Simulation summary

At the LDA level, C6H8Cl4Hg2N2 (space group P-1, no. 2) (remark: doubtful: it includes the strain energy of another functional's geometry) shows a ΔEf of -0.33 eV per atom.